Simulation summary

Compound  Symmetry  System  Method  Remark  Valence band maximum below the vacuum level [eV]
Y2HfGeO7  Cm  (010) surface, 4.6 Å film  DFT-PBEsol  -  5.0
CdSnS2  R3m  sheet, 1 layer  PBEsol+D3(BJ)  doubtful  6.4
chalcopyrite cadmium germanium arsenide(110) surface  -  4.2 Å thick film  DFT (LDA)  -  5.4
TiSnO4(100) surface  I-4m2  7.8 Å thick film  AM05  -  7.0
Cd2HgSTe2  Imm2  (010) surface, 4.5 Å film  DFT-PBEsol  -  5.3
ordered Cs0.5Rb0.5AuSe  -  thin (010)-oriented layer, ~11 Å thick, indexed on the ordered crystal's axes, outermost Rb replaced by Ag  RPBE  -  4.5
InGaNSb(11-20) surface  P3m1  5.8 Å thick film  RPBE+D3  -  4.5
In2GaAs2Sb(010) surface  Cm  4.3 Å thick film  DFT-r2SCAN  -  5.2